Simulation summary

Formula; Space group; Functional; Net moment [μB/atom]
Hf5NiSb3 (hafnium nickel antimonide); P63/mcm, #193; r2SCAN+rVV10; 0.0